DFT results

Br-doped 2H-MoTe2 (P63/mmc) with 1.56% of Te sites substituted (4.1×10²⁰ cm⁻³), bulk, neutral dopants in a periodic supercell, pristine r2SCAN+rVV10 lattice constants, 3m site symmetry, SOC neglected by LAK on r2SCAN+rVV10 geometries (remark: not checked against measurements; another form is close in energy, and other methods may prefer it) => Br contribution to the conduction band minimum 1.0 %, CBM exchange splitting ΔE_ex (minority − majority) 0.023 eV